Computed values

formula & symmetry & experiment & functional & heat of formation [eV per atom] \\
\hline
BaCuFTe & P4/nmm & - & optB86b-vdW & -2.0 \\
Y2Fe14B & P42/mnm & - & RPBE & -0.1 \\
Ba6SbB3S12 & P21/c & - & LAK & -1.6 \\
EuVO4 & I41/amd & - & vdW-DF2 & -3.1 \\
alpha-NaO3V & - & formation enthalpy = -1151 kJ/mol, or -2.3868 eV/atom (298 K) & r2SCAN+D3 & -2.5 \\
Pb4Ga4GeS12 & P-421c & - & optB88-vdW & -0.7 \\
S3SnTl2 & C2/m & - & rev-vdW-DF2 & -0.4 \\
polydymite (Ni3S4) & - & formation enthalpy = -301.2 kJ/mol (298 K) & revTPSS & -0.3 \\